Computed values

the reaction CH3CH2OH* → CH3CHOH* + H* on Mo(110) precovered with 3.6 PF3 per nm², 1.12 nm² cell; harmonic transition-state theory on optB88-vdW//rev-vdW-DF2 (remark: the same calculation in rev-vdW-DF2 missed its lab check on clean surfaces' barriers); log10 of the forward rate constant in s⁻¹ (200 °C) 5.1; log10 of the forward rate constant in s⁻¹ (300 °C) 6.4; log10 of the forward rate constant in s⁻¹ (400 °C) 7.4; log10 of the backward rate constant in s⁻¹ (300 °C, per site at unit coverages) 4.5
cleavage of SiH2Cl2* into SiHCl2* + H* on a NbSi2(10-12) slab terminated by Si and pre-covered by 3.9 N(CH3)2 per nm², 1.53 nm² cell; harmonic transition-state theory on rev-vdW-DF2 (remark: this method missed its lab check on clean surfaces' barriers; the surface itself rearranges; the layer rearranges into a higher form than its reference, and a lower one may exist; getting through the layer probably has a higher barrier); log10 of the backward rate constant in s⁻¹ (300 °C, per site at unit coverages) 10.7; log10 of the reaction probability per collision from the gas (300 °C, if the layer doesn't block it) -2.2
reaction Cu(P(CH3)3)(acac)* → Cu(acac)* + P(CH3)3* on Al-terminated θ-CuAl2(001) precovered with 16.4 H per nm², 1.83 nm² cell, acac: acetylacetonate; RPBE//rev-vdW-DF2 (remark: the saddle has no imaginary mode on a rigid slab; the surface itself rearranges; the layer rearranges into a higher form than its reference, and a lower one may exist; may include a further rebuilding of the surface); energy of the transition state relative to the gas-phase reactant 1.81 eV
Si/Ti-terminated TiSi(210) with one Si atom 5.0 Å below the surface replaced by W, axes b < c < a; rev-vdW-DF2 (remark: this method missed its lab check on pure metals); substitution energy (W taken from solid W, Si returned to solid Si) 3.16 eV